{"compound": "α-Ga2O3:Si (R-3c) with 1.56% of Ga replaced by Si (6.5 × 10^20 cm^-3)", "system": "periodic array of neutral dopants, at the undoped r2SCAN lattice", "method": "r²SCAN", "remark": "the same calculation in HSE06 missed its lab check", "spin-orbit-induced relative change in m*_opt of the undoped host at equivalent rigid-band electron doping [%]": 0.0}
{"compound": "Si3Ge in the P-4m2 structure with 2.08% substitution of Si by Zn (7.5×10²⁰ cm⁻³)", "system": "ordered alloy, periodic array of neutral dopants, site beside 2 Si and 2 Ge, at the undoped r2SCAN lattice, site symmetry mm2", "method": "r²SCAN", "remark": "the same calculation in HSE06 missed its lab check; another form is close in energy, and other methods may prefer it", "change in conductivity effective mass on including SOC (pristine host, rigid-band model, same hole density) [%]": 2}
{"compound": "Si3Ge in the P-4m2 structure with 0.521% substitution of Si by In (1.9×10²⁰ cm⁻³)", "system": "ordered alloy, periodic array of neutral dopants, site beside 2 Si and 2 Ge, at the undoped r2SCAN lattice, site symmetry mm2", "method": "r²SCAN", "remark": "the same calculation in HSE06 missed its lab check; another form is close in energy, and other methods may prefer it", "change in conductivity effective mass on including SOC (pristine host, rigid-band model, same hole density) [%]": 13}
{"compound": "InSb (F-43m) with Si on 1.56% of the In sites (2.3×10²⁰ cm⁻³)", "system": "periodic array of neutral dopants, at the undoped r2SCAN+rVV10 lattice", "method": "r²SCAN", "remark": "the same calculation in HSE06 missed its lab check", "spin-orbit-induced relative change in m*_opt of the undoped host at equivalent rigid-band electron doping [%]": 0.0}
{"compound": "Ge-doped InSb (F-43m, 9.0×10²⁰ cm⁻³, 6.25% of In sites substituted)", "system": "periodic array of neutral dopants, at the undoped r2SCAN+rVV10 lattice", "method": "r²SCAN", "remark": "the same calculation in HSE06 missed its lab check", "spin-orbit-induced relative change in m*_opt of the undoped host at equivalent rigid-band electron doping [%]": 1}
{"compound": "ZnO (P63mc) with La on 1.39% of the Zn sites (5.9×10²⁰ cm⁻³)", "system": "periodic array of neutral dopants, at the undoped r2SCAN lattice", "method": "r²SCAN", "remark": "the same calculation in HSE06 missed its lab check", "spin-orbit-induced relative change in m*_opt of the undoped host at equivalent rigid-band electron doping [%]": 0.0}
{"compound": "InAlP2 in the P-4m2 structure with 3.12% substitution of In by Si (3.4×10²⁰ cm⁻³)", "system": "ordered alloy, periodic array of neutral dopants, at the undoped r2SCAN lattice", "method": "r²SCAN", "remark": "the same calculation in HSE06 missed its lab check", "spin-orbit-induced relative change in m*_opt of the undoped host at equivalent rigid-band electron doping [%]": 2}
{"compound": "P6₃mc phase of ZnO with 1.39% of its zinc atoms replaced by boron (5.9×10²⁰ cm⁻³)", "system": "periodic array of neutral dopants, at the undoped r2SCAN lattice", "method": "r²SCAN", "remark": "the same calculation in HSE06 missed its lab check", "spin-orbit-induced relative change in m*_opt of the undoped host at equivalent rigid-band electron doping [%]": 0.0}
{"compound": "In2O3 (Ia-3) doped on In sites at an atomic ratio Se/(Se + In) = 6.25% (1.9×10²¹ cm⁻³)", "system": "periodic array of neutral dopants, site beside 6 O, at the undoped r2SCAN lattice, site symmetry 1", "method": "r²SCAN", "remark": "the same calculation in HSE06 missed its lab check; another form is close in energy, and other methods may prefer it", "spin-orbit-induced relative change in m*_opt of the undoped host at equivalent rigid-band electron doping [%]": 0.0}
{"compound": "N-doped CdTe (F-43m, 4.5×10²⁰ cm⁻³, 3.12% of Te sites substituted)", "system": "periodic array of neutral dopants, at the undoped r2SCAN+rVV10 lattice", "method": "r²SCAN", "remark": "the same calculation in HSE06 missed its lab check", "change in conductivity effective mass on including SOC (pristine host, rigid-band model, same hole density) [%]": 8}
{"compound": "cubic SrTiO3 (Pm-3m) with Nb on 6.25% of the Ti sites (1.0×10²¹ cm⁻³)", "system": "periodic array of neutral dopants, at the undoped r2SCAN lattice", "method": "r²SCAN", "remark": "the same calculation in HSE06 missed its lab check; forms that distort the whole host were lower", "spin-orbit-induced relative change in m*_opt of the undoped host at equivalent rigid-band electron doping [%]": 1}